Simulation summary

Calculations on SrIr2As2 (I4/mmm) with r2SCAN meta-GGA yield a partial DOS of Sr 4d states at EF per eV and Sr atom of 0.44, a partial DOS of Ir 5d states at EF per eV and Ir atom of 0.35, a partial DOS of As 4s states at EF per eV and As atom of 0.039 and a partial DOS of As 4p states at EF per eV and As atom of 0.27. With r2SCAN meta-GGA, we obtain for Cu2MnS3 (C2/m) a partial DOS of Cu 3d states at EF per eV and Cu atom of 0.35, a partial DOS of Mn 3d states at EF per eV and Mn atom of 0.25 and a partial DOS of S 3p states at EF per eV and S atom of 0.47. Calculations on LiSr2Ge3 (Pnnm) with r2SCAN meta-GGA yield a partial DOS of Sr 4d states at EF per eV and Sr atom of 0.21, a partial DOS of Ge 4s states at EF per eV and Ge atom of 0.003 and a partial DOS of Ge 4p states at EF per eV and Ge atom of 0.20. Calculations on Pd3Zn8 (C2/m) with r2SCAN meta-GGA yield a partial DOS of Pd 4d states at EF per eV and Pd atom of 0.13 and a partial DOS of Zn 3d states at EF per eV and Zn atom of 0.006. With r2SCAN meta-GGA, we obtain for La2Ni4Ga3Sn (P-4m2) a partial DOS of La 5d states at EF per eV and La atom of 0.76, a partial DOS of La 4f states at EF per eV and La atom of 0.081, a partial DOS of Ni 3d states at EF per eV and Ni atom of 0.57, a partial DOS of Ga 4s states at EF per eV and Ga atom of 0.060, a partial DOS of Ga 4p states at EF per eV and Ga atom of 0.63 and a partial DOS of Sn 5s states at EF per eV and Sn atom of 0.022. With r2SCAN meta-GGA, we obtain for Gd3CoNi (C2/m) a partial DOS of Gd 5d states at EF per eV and Gd atom of 0.77, a partial DOS of Gd 4f states at EF per eV and Gd atom of 0.026, a partial DOS of Co 3d states at EF per eV and Co atom of 0.48 and a partial DOS of Ni 3d states at EF per eV and Ni atom of 0.38. With r2SCAN meta-GGA, we obtain for Sr2Cu3In (Fmmm) a partial DOS of Sr 4d states at EF per eV and Sr atom of 0.53, a partial DOS of Cu 3d states at EF per eV and Cu atom of 0.094, a partial DOS of In 5s states at EF per eV and In atom of 0.052 and a partial DOS of In 5p states at EF per eV and In atom of 1.31. With r2SCAN meta-GGA, we obtain for MnFePt2 (Cmmm) a partial DOS of Mn 3d states at EF per eV and Mn atom of 0.22, a partial DOS of Fe 3d states at EF per eV and Fe atom of 0.93 and a partial DOS of Pt 5d states at EF per eV and Pt atom of 0.24.